DFT results

| crystal | space group | functional | remark | result |
|---|---|---|---|---|
| rhombohedral SnP2Se3S3 | R3 | HSE06 + SOC | - | intrinsic charge-carrier density (ni, 900 K) 1.5e+16 cm^-3 |
| beta-TeO3 | - | r²SCAN | without LO-TO splitting | maximum zone-center phonon frequency (no LO-TO splitting) 847 cm⁻¹ |